DFT results

HSE06 trap levels in multiphonon rate equations with Poisson's equation predicts that a gate stack of 2 nm HfO₂ on 1.25 nm SiO₂ with isolated Zr dopants in the HfO₂ has a log10 of the threshold drift in mV of -0.874.